| formula | space group | case | method | remark | axial ⁹¹Zr hyperfine coupling b (A∥ = a + 2b) [MHz] |
|---|---|---|---|---|---|
| ordered Hf0.5Zr0.5O2 | Pc | defect pair of a tungsten-for-hafnium substitution and hydrogen at an interstitial site, polar orthorhombic phase, Hf and Zr in alternate (001) planes, charge +1, spin 1, about C1 symmetry, nucleus: Zr with 7 O at 2.03 to 2.27 Å, 3.37 Å from the atom with the most spin | PBEsol on HSE06 geometries | hardly checked against measurements for such a metal; the isotropic part lacks core polarization | -0.29 |